First-principles data

Compound  System  Method  Remark  Result
hydroxylated bixbyite Y2O3(111), with 3.1 bridging OH per nm²  reaction O-H* + Si2Cl6 → O-Si(SiCl3)Cl2* + HCl (first ligand exchange; SiCl3 = trichlorosilyl), 1.94 nm² cell  r2SCAN+rVV10  not checked against measurements; other bonds change too  E_rxn (separated products vs. separated reactants) -2.11 eV; reaction energy excluding product desorption (separated reactants to adsorbed products) -2.48 eV; energy required to desorb the gaseous product 0.37 eV
H-terminated Si(100)-(2×1) (one H per dimer atom)  etch step H2O2(g) → H2O (near the surface, with no covalent bond to it) + O (on the site's neighbour Si and a further Si), with the surface's Si-Si and As-Si parted (the first reaction of H2O2 near the Si-Si back bond of (*Si)2(*SiH)SiH; doped with As; As in place of a subsurface Si, two bonds from the site), 1.18 nm² slab model  r2SCAN+rVV10  not checked against measurements; a state is metallic, and so sensitive to the k-mesh; for very heavy doping, and the dopant's effect is uncertain by about 0.1 eV  reaction energy from separated reactants to product -4.09 eV
the reaction CHCCHCHCHO* → CHCCHCHCO* + H* on Pt(111)  -  optB88-vdW//rev-vdW-DF2  not checked against measurements  reaction energy with each species adsorbed separately -0.62 eV
surface reaction Si₃H₈_ad → SiH₃SiHSiH₃_ad + H_ad on Si-terminated NiSi₂(111) in the presence of 8.7 coadsorbed Cl per nm²  lateral cell area: 1.15 nm²  optB88-vdW//rev-vdW-DF2  not checked against measurements; the surface itself rearranges  reaction energy with each species adsorbed separately 0.84 eV
the reaction MoHCp2Cl* → MoCp2Cl* + H* on Mo(110)  -  optB88-vdW//rev-vdW-DF2  this method puts whole depositions too far uphill; an adsorbate's ring lies on the surface, and has nearly left its metal  reaction energy with each species adsorbed separately 0.00 eV
the reaction NH3* + I* → NH2* + HI* on Si-terminated HfSi(210) (axes b < c < a)  -  RPBE//rev-vdW-DF2  not checked against measurements  reaction energy with each species adsorbed separately 1.76 eV
hydroxylated α-Al₂O₃(0001) surface bearing 15.3 bridging OH per nm²  reaction O-H* + O-Ta(OH)4* → (O)2Ta(OH)3* + H2O (condensation; following O-H* + TaCl5 → O-TaCl4* + HCl and then O-TaCl4* + H2O → O-TaCl3(OH)* + HCl and then O-TaCl3(OH)* + H2O → O-TaCl2(OH)2* + HCl and then O-TaCl2(OH)2* + H2O → O-TaCl(OH)3* + HCl and then O-TaCl(OH)3* + H2O → O-Ta(OH)4* + HCl; the grafted Ta is bonded to one O and two OH of the surface), lateral cell size 1.37 nm²  HSE06-D3(BJ)//r2SCAN+rVV10  not checked against measurements  energy of reaction including desorption of the gaseous product 0.68 eV; ΔE (reaction, separated products, best site found) 0.36 eV; reaction energy to the bound products, pre-desorption 0.42 eV; ΔE_des (gaseous product) 0.25 eV
reaction Al(N(CH3)2)I* → AlI* + N(CH3)2* on Al/Cu-terminated η2-CuAl(001) (axes b < c < a)  -  r2SCAN+rVV10//rev-vdW-DF2  this method puts whole depositions too far uphill  reaction energy with each species adsorbed separately 0.75 eV
Rh(acac)3(ads) + O(ads) → Rh(acac)2(ads) + CH₃C(O)₂CHC(CH₃)O(ads) on Rh(211)  acac: acetylacetonate  r2SCAN+rVV10//rev-vdW-DF2  this method puts whole depositions too far uphill; the slab's lower magnetic state isn't used  reaction energy with each species adsorbed separately -1.95 eV
dissociation of adsorbed H₂O₂ into adsorbed OOH and H on CO-precovered Ir(111) (7.8 CO per nm²)  lateral cell area: 1.03 nm²  r2SCAN+rVV10//rev-vdW-DF2  not checked against measurements; the layer rearranges into a higher form than its reference, and a lower one may exist; an adsorbed state may be short-lived  reaction energy with each species adsorbed separately 0.09 eV
reaction ScCp2* → Sc(cyclo[CCHCHCHCH])(Cp)* + H* on Sc/Si-terminated ScSi(010) (axes c < a < b)  -  rev-vdW-DF2  this method puts whole depositions too far uphill  reaction energy with each species adsorbed separately -0.30 eV
the reaction Zr(CH3)(Cp)* → Zr(CH3)* + (Cp)* on Al-terminated D023-ZrAl3(110)  -  RPBE//rev-vdW-DF2  this method puts whole depositions too far uphill  reaction energy with each species adsorbed separately 1.29 eV
the reaction Ru(CH3NC(CH3)NCH2)(Me-amd)(CO)2* → Ru(Me-amd)(CO)2* + CH3NC(CH3)NCH2* on Al/Ru-terminated RuAl(110)  Me-amd: N,N'-dimethylacetamidinate  optB88-vdW//rev-vdW-DF2  this method puts whole depositions too far uphill  reaction energy with each species adsorbed separately -0.39 eV
clean rutile TiO₂(110) surface  etch step *Ti + *OH + HF(g) → *Ti-F + H2O(g) (HF turning OH into H2O; once the site has reacted with 1 HF), A = 1.15 nm² per surface cell  ωB97M-V//r2SCAN+rVV10  not checked against measurements; sensitive to the slab's thickness  reaction energy at infinite separation of both reactants and products 0.63 eV; E_rxn at the best site found, isolated reactants to isolated products -0.29 eV; E(adsorbed products) − E(separated reactants) -1.13 eV
CH₃CH₂CH₃* → CH₃CH₂CH₂* + H* on the Si-terminated Mo₅Si₃(110) surface  -  optB88-vdW//rev-vdW-DF2  not checked against measurements  reaction energy with each species adsorbed separately -0.17 eV
Ta(110) with a terrace Cl density of 3.3 per nm²  etch step *TaCl2 + *Cl → TaCl3(g) (the Ta is an adatom, and takes Cl from the terrace), A = 1.23 nm² per surface cell  rev-vdW-DF2//r2SCAN+rVV10  not checked against measurements  reaction energy to the adsorbed product in its most stable configuration found 0.30 eV
breakdown of surface-bound AlH(CH₃)₂ to adsorbed AlH(CH₃) and CH₃ fragments on Al-terminated θ-CuAl₂(001) precovered with 6.8 × 10¹⁴ I atoms/cm²  lateral cell area: 1.46 nm²  r2SCAN+rVV10//rev-vdW-DF2  this method puts whole depositions too far uphill; the surface itself rearranges; an adsorbed state may be short-lived  reaction energy with each species adsorbed separately -0.16 eV
reaction Al(CH₃)₃* → Al(CH₃)₂* + CH₃* on Al/Ir-terminated IrAl(110) precovered with 2.9 CH₂CHCH₂ per nm²  lateral cell area: 1.02 nm²  optB88-vdW//rev-vdW-DF2  this method puts whole depositions too far uphill; a bond is so stretched that an adsorbate may be little more than its pieces; an adsorbed state may be short-lived; it may split as it lands  reaction energy with each species adsorbed separately -0.58 eV
otherwise clean Ge(111)-2x2 adatom structure  reaction CH3* + H* → CH4(g) (recombinative desorption) at an adatom and the nearest rest atom (Ge-CH3 and Sn-H), lateral cell area of 1.66 nm²  r2SCAN+rVV10  not checked against measurements  overall reaction energy, products separated -0.15 eV; reaction energy ΔE before by-product desorption, products adsorbed -0.24 eV; energy required to desorb the gaseous product 0.08 eV
otherwise unpassivated InN(101̄0) surface  reaction NH2* + H* → NH* + H2(g) (elimination from an adsorbed fragment; the group's H leaves with the other site's H, and its N atom bonds to that site) at two bonded surface atoms (In-NH2 and N-H), lateral cell area of 1.61 nm²  r2SCAN+rVV10  not checked against measurements; the surface rearranged as it relaxed  overall reaction energy, products separated 3.93 eV; reaction energy ΔE before by-product desorption, products adsorbed 3.82 eV; energy required to desorb the gaseous product 0.11 eV
the reaction SiBrCl* → SiBr* + Cl* on Mo/Si-terminated tetragonal MoSi2(110)  -  optB88-vdW//rev-vdW-DF2  not checked against measurements  reaction energy with each species adsorbed separately -0.34 eV
α-cristobalite SiO₂(101) with 4.9 Q3 silanols (single Si-OH) per nm²  reaction O-Zr(NMe2)3* + O → O-Zr(NMe2)2(NMeCH2)* + OH (hydrogen abstraction by a radical; following O-H* + Zr(NMe2)4 → O-Zr(NMe2)3* + HNMe2; the grafted Zr is bonded to one O and one OH of the surface), lateral cell area of 1.63 nm²  rev-vdW-DF2//r2SCAN+rVV10  not checked against measurements; other bonds change too; the starting surface has a lower form  E_rxn (separated products vs. separated reactants) -1.30 eV
WOF* → WF* + O* on F-precovered, Si-terminated tetragonal WSi₂(112) (9.6 F/nm²)  lateral cell area: 1.24 nm²  RPBE//rev-vdW-DF2  this method puts whole depositions too far uphill; the surface itself rearranges; the layer rearranges into a higher form than its reference, and a lower one may exist; may include a further rebuilding of the surface  reaction energy with each species adsorbed separately 0.13 eV
amorphous Si4O5N2  reaction Si-O + HBr → Si-Br + H-O of one molecule with one Si-O bond, at one 1.66 Å bond picked as typical, with the attacked Si bonded to 3 O and 1 N, and the leaving O to 2 Si at an angle of 93° to the bond  rev-vdW-DF2 on r2SCAN+rVV10 geometries  the same calculation in r2SCAN+rVV10 missed its lab check on reaction energies; a learned potential made the glass; the attacked bond doesn't fully break  reaction energy relative to the gas-phase molecule and the pristine glass (negative = exothermic) 1.18 eV